{"compound": "antimony-tellurium-selenium glass (10 at.% Sb, 82 at.% Te and 8 at.% Se)", "method": "r2SCAN with HSE06's shift", "calculated Tauc gap [eV]": 0.761, "n (λ = 1550 nm)": 4.502}
{"compound": "Na2CrF8", "space_group": "C2/m", "method": "r2SCAN meta-GGA", "conduction band effective density of states Nc at 300 K [cm⁻³]": 1.5e+21, "spin splitting between the conduction band edges [eV]": 0.80}
{"compound": "GeSe(100) (Pnma)/PbSe(111) (Fm-3m) junction", "method": "r2SCAN+rVV10 with HSE06 band edges", "remark": "this method missed its lab check", "barrier height for electrons going from PbSe to GeSe [eV]": 0.43}
{"compound": "Sr2SnS4", "space_group": "Ama2", "system": "Mn substituting for Sn (MnSn), optimal growth conditions for forming the defect", "method": "r2SCAN+rVV10 with HSE06 band edges", "remark": "further charges may be stable", "formation energy E_f of the defect with charge +3 for a Fermi level at the top of the valence band [eV]": 0.65, "formation energy E_f of the defect with charge +2 for a Fermi level at the top of the valence band [eV]": 0.08, "formation energy E_f of the defect with charge +1 for a Fermi level at the top of the valence band [eV]": 0.03, "formation energy E_f of the defect with charge 0 for a Fermi level at the top of the valence band [eV]": 1.39}